Calculated properties

AuFe2Hf5 (I4/mcm), neutral vacant iron site, 32 atoms per supercell; LDA; density of electronic states g(E) within roughly 0.4 eV on either side of the Fermi level 0.969 states/eV per atom
LiCu2Si (Fm-3m); HSE12s; density of electronic states g(E) within roughly 0.2 eV on either side of the Fermi level 0.183 states/eV per atom; mean magnitude of the group velocity on the Fermi surface 12.97 10⁵ m/s